DFT results

| compound | symmetry | theory | result |
|---|---|---|---|
| orthorhombic Zn$_2$Ca$_2$Sr | Cmmm | r2SCAN | G 13.8 GPa; tensile modulus 35.1 GPa; Poisson ratio 0.27; ρ$_{calc}$ 3.12 g/cm3; bulk modulus of elasticity 25.0 GPa; universal anisotropy 0.93 |
| monoclinic TiThBa$_2$S$_6$ | C2/m | r2SCAN+rVV10 | hull distance 81 meV per atom; cohesive energy 5.55 eV per atom; ρ$_{calc}$ 4.79 g/cm3; formation energy E$_f$ calculated with spin–orbit coupling (SOC) -2.132 eV per atom |